WC predicts that ScHfGa (space group P4/nmm) (on the lattice of ScHfSn) has a N(E) within ~0.2 eV of E_F of 0.939 states/eV per atom.
DFT-PBEsol predicts that ScCuF₆ (space group R-3m, no. 166) has an atomic volume of 10.2 Å³/atom.
PET-OMat-S (machine-learned potential) gives hexagonal WO3 (space group P6/mmm) (+2.25% shear strain between [1-100] and [0001]) an energy difference ΔE with respect to the unstrained lattice of 1.452 meV/atom and a tangential stress of 1.314 GPa.
DFT-r2SCAN gives Sr₂Co₃O₃S₂ (space group Pbam, no. 55) (keeping the Sr₂Fe₃O₃S₂ lattice) a N(E) within ~0.4 eV of E_F of 0.339 states/eV per atom, a spin polarization ratio near the Fermi energy of -44.90 % and a largest local magnetic moment (spin contribution) of 2.388 Bohr magnetons.
DFT-r2SCAN predicts that BeZnSe₂ (space group Pmc2₁, no. 26) has a ΔE_f of -0.87 eV/atom.
SCAN gives KNaNb2S6 (space group Pmm2) (remark: doubtful: it relaxed to a cell whose proportions differ from the given one's by over 8%) an atomic volume of 24.5 Å³/atom.
MACE-MPA-0 (machine-learned potential) gives Au2HgSiSe4 (space group I-42m) an atomic volume of 26.4 Å³/atom.
WC gives CsIF (space group I4/mmm, no. 139) a theoretical bandgap of 1.63 eV.